First-principles data

tetragonal YAuBi2 (P4/nmm, no. 129) | mTASK | electronic DOS in a window of about ±0.2 eV centered on the Fermi energy 0.353 states/eV per atom
Y4Pd2Ag (R-3m), In substituting for Pd, 1 in 8 | r2SCAN+rVV10 | electronic DOS in a window of about ±0.4 eV centered on the Fermi energy 0.722 states/eV per atom
VO2 (P-1), (100) surface, 13.8 Å film | r²SCAN | surface formation energy 1.09 J/m²
trigonal LiYbCu2P2 (P-3m1, no. 164), neutral phosphorus-on-copper antisite, supercell of 24 atoms | HSE06 | electronic DOS in a window of about ±0.4 eV centered on the Fermi energy 0.279 states/eV per atom